DFT results

Formula & Symmetry & System & Functional & Remark & Electron affinity [eV] & measured \\
\hline
ordered Ge0.5Si0.5O2 & Cmmm & (010) surface, 12.3 Å slab & WC & - & 5.3 & - \\
ordered In0.6Al0.4As & Imm2 & (100) surface, 6.3 Å slab & HSE06@PBE & - & 4.5 & - \\
In2GaP2As & Imm2 & (010) surface, 6.1 Å slab & DFT-LDA & - & 4.8 & - \\
zinc-blende InSb & F-43m & (110) surface, 11.5 Å slab & GGA-PBEsol & - & 4.0 & electron affinity = 4.59 eV (single crystal, (110) face, photoelectric threshold minus gap) \\
MgSn2O3 & C2/m & atomically thin sheet, 1 monolayer & r²SCAN+rVV10 & - & 2.5 & - \\
ordered AlP0.75As0.25 & Cm & (010) surface, 5.9 Å slab & rev-vdW-DF2 & - & 5.3 & - \\
Ga2SeS & - & sheet & DFT-LDA & doubtful & 4.1 & - \\
ordered Cd0.5Hg0.5Br2 & C2/m & atomically thin sheet, 1 monolayer & r²SCAN+rVV10 & - & 4.8 & - \\
In3P2As & I-4m2 & (100) surface, 8.5 Å slab & PBE+D3(BJ) & - & 4.1 & - \\
Ga3As2Sb & Imm2 & (010) surface, 18.5 Å slab & GGA-PBEsol & - & 4.1 & - \\
zinc-blende Si0.5Ge0.5 & F-43m & (110) surface, slab thickness 7.9 Å, H-passivated & HSE06 hybrid DFT & - & 3.1 & - \\
1T-HfSe2 & P-3m1 & atomically thin sheet, 3-layer slab & HSE06@PBE & - & 4.7 & - \\